r2SCAN predicts that wolframite-type gallium niobate has a Nb quadrupolar coupling constant CQ (absolute value) of 74.5 MHz and a max. NQR freq. (Nb) of 12.4 MHz. r2SCAN gives CsRbMgF4 (I4mm, #107) a Rb quadrupolar coupling constant CQ (absolute value) of 7.78 MHz, a max. NQR freq. (Rb) of 3.89 MHz, a magnesium electric field gradient (Vzz) of -1.29 ×10²¹ V/m², an EFG asymmetry (Mg) of 0.00, a Mg quadrupolar coupling constant CQ (absolute value) of 6.20 MHz and a max. NQR freq. (Mg) of 1.86 MHz. r2SCAN gives Sc2MgFe (P4/mmm, #123) a Mg quadrupolar coupling constant CQ (absolute value) of 2.22 MHz, a max. NQR freq. (Mg) of 0.665 MHz, an iron electric field gradient (Vzz) of 2.38 ×10²¹ V/m² and an EFG asymmetry (Fe) of 0.00. r2SCAN predicts that Ba2MnPt4Sn3 (P-4m2, #115) has a Mn quadrupolar coupling constant CQ (absolute value) of 33.6 MHz and a max. NQR freq. (Mn) of 10.1 MHz. r2SCAN gives Ta6MnGa2 (P-62m, #189) a Ga quadrupolar coupling constant CQ (absolute value) of 28.6 MHz and a max. NQR freq. (Ga) of 14.3 MHz. r²SCAN+U predicts that SrMnSeO6 (P312, #149) has an O quadrupolar coupling constant CQ (absolute value) of 7.78 MHz and a max. NQR freq. (O) of 2.14 MHz. r2SCAN gives LaTi2Ga4 (I4/mmm, #139) a Ti quadrupolar coupling constant CQ (absolute value) of 7.28 MHz, a max. NQR freq. (Ti) of 1.56 MHz, a gallium electric field gradient (Vzz) of -6.07 ×10²¹ V/m², an EFG asymmetry (Ga) of 0.28, a Ga quadrupolar coupling constant CQ (absolute value) of 25.1 MHz and a max. NQR freq. (Ga) of 12.7 MHz. r²SCAN+U gives garnet-type Co3Al2Si3O12 an O quadrupolar coupling constant CQ (absolute value) of 3.12 MHz and a max. NQR freq. (O) of 0.926 MHz. r²SCAN+U gives LiCuMnCl4 (Imma) a Cu quadrupolar coupling constant CQ (absolute value) of 7.90 MHz, a max. NQR freq. (Cu) of 4.22 MHz, a manganese electric field gradient (Vzz) of -1.79 ×10²¹ V/m², an EFG asymmetry (Mn) of 0.20, a Mn quadrupolar coupling constant CQ (absolute value) of 14.3 MHz and a max. NQR freq. (Mn) of 4.24 MHz. r²SCAN+rVV10 gives Sc3BiSb2 (Immm, #71) a Sb quadrupolar coupling constant CQ (absolute value) of 9.70 MHz and a max. NQR freq. (Sb) of 2.91 MHz. r²SCAN+U predicts that Zn2CrWO6 (P2_1/c, #14) has a Cr quadrupolar coupling constant CQ (absolute value) of 9.90 MHz, a max. NQR freq. (Cr) of 5.31 MHz, a tungsten electric field gradient (Vzz) of 21.6 ×10²¹ V/m² and an EFG asymmetry (W) of 0.94. r2SCAN predicts that Ba2AsF7 (C2/c, #15) has an As quadrupolar coupling constant CQ (absolute value) of 128 MHz and a max. NQR freq. (As) of 64.4 MHz. r2SCAN predicts that NiRh4Cu (P4/mmm) has a Cu quadrupolar coupling constant CQ (absolute value) of 2.12 MHz and a max. NQR freq. (Cu) of 1.06 MHz. r2SCAN gives Ag2CdO4 (I4_1/amd, #141) an O quadrupolar coupling constant CQ (absolute value) of 6.82 MHz and a max. NQR freq. (O) of 2.05 MHz. r2SCAN predicts that Rb3SrMg2F9 (P-3m1, #164) has a Mg quadrupolar coupling constant CQ (absolute value) of 0.651 MHz and a max. NQR freq. (Mg) of 0.195 MHz. r2SCAN gives Ta10Ge6B (P-31m, #162) a B quadrupolar coupling constant CQ (absolute value) of 0.235 MHz and a max. NQR freq. (B) of 0.118 MHz.